Calculations on Co2Sb3Te in Pm with r²SCAN yield a Te 5s orbital occupancy per atom of 1.8, a normalized first moment of the occupied Te 5s projected density of states about EF of -11.91 eV, a Te 5p orbital occupancy per atom of 4.1 and a normalized first moment of the occupied Te 5p projected density of states about EF of -3.76 eV.

With r²SCAN, we obtain for SrCa3Au2 in Pmc21 an Au 5d orbital occupancy per atom of 9.9 and a normalized first moment of the occupied Au 5d projected density of states about EF of -4.76 eV.

Calculations on K3PoF in Pm-3m with r2SCAN+rVV10 yield a K 3p orbital occupancy per atom of 6.0, a mean energy of the filled potassium 3p states measured from the valence band edge of -13.76 eV, a Po 6p orbital occupancy per atom of 5.3, a mean energy of the filled polonium 6p states measured from the valence band edge of -0.57 eV, a F 2p orbital occupancy per atom of 5.8 and a mean energy of the filled fluorine 2p states measured from the valence band edge of -4.24 eV.

Calculations on Tl2GeTe5 in P4/mbm with r2SCAN+rVV10 yield a Te 5s orbital occupancy per atom of 1.8, a normalized first moment of the occupied Te 5s projected density of states about EF of -11.17 eV, a Te 5p orbital occupancy per atom of 4.1 and a normalized first moment of the occupied Te 5p projected density of states about EF of -2.75 eV.

With r2SCAN+rVV10, we obtain for Cs6RaI8 in R-3 a Cs 5p orbital occupancy per atom of 6.0, a mean energy of the filled cesium 5p states measured from the valence band edge of -7.15 eV, an I 5p orbital occupancy per atom of 5.8 and a mean energy of the filled iodine 5p states measured from the valence band edge of -0.66 eV.

Calculations on SrAuAl3 in I4mm with r²SCAN yield an Au 5d orbital occupancy per atom of 9.6, a normalized first moment of the occupied Au 5d projected density of states about EF of -5.50 eV, an Al 3p orbital occupancy per atom of 2.4 and a normalized first moment of the occupied Al 3p projected density of states about EF of -2.94 eV.

With r²SCAN, we obtain for SrEuCN2Br2 in Cm a Eu 5d orbital occupancy per atom of 0.9, a mean energy of the filled europium 5d states measured from the valence band edge of -5.66 eV, a Eu 4f orbital occupancy per atom of 7.0, a mean energy of the filled europium 4f states measured from the valence band edge of -0.11 eV, a C 2p orbital occupancy per atom of 1.9 and a mean energy of the filled carbon 2p states measured from the valence band edge of -7.50 eV.

Calculations on AgFr5O2Te in P4/mmm with r2SCAN+rVV10 yield an Ag 4d orbital occupancy per atom of 9.6, a mean energy of the filled silver 4d states measured from the valence band edge of -3.78 eV, an O 2p orbital occupancy per atom of 5.3, a mean energy of the filled oxygen 2p states measured from the valence band edge of -1.40 eV, a Te 5s orbital occupancy per atom of 1.9 and a mean energy of the filled tellurium 5s states measured from the valence band edge of -9.77 eV.

Calculations on NaClO2 in C2/c with r²SCAN yield a Cl 3p orbital occupancy per atom of 3.5, a mean energy of the filled chlorine 3p states measured from the valence band edge of -5.91 eV, an O 2p orbital occupancy per atom of 4.7 and a mean energy of the filled oxygen 2p states measured from the valence band edge of -3.74 eV.

Calculations on Co21Nd5B4 in P6/mmm with r²SCAN yield a Nd 5d orbital occupancy per atom of 2.5, a normalized first moment of the occupied Nd 5d projected density of states about EF of -2.83 eV, a Co 3d orbital occupancy per atom of 7.8, a normalized first moment of the occupied Co 3d projected density of states about EF of -2.44 eV, a B 2p orbital occupancy per atom of 2.7 and a normalized first moment of the occupied B 2p projected density of states about EF of -3.99 eV.

Calculations on Cs2HPO4·2H2O in P2_1/c with r²SCAN yield an O 2p orbital occupancy per atom of 5.1 and a mean energy of the filled oxygen 2p states measured from the valence band edge of -2.66 eV.

With r²SCAN, we obtain for GaCoTi in R3m a Ga 4p orbital occupancy per atom of 2.6 and a normalized first moment of the occupied Ga 4p projected density of states about EF of -3.04 eV.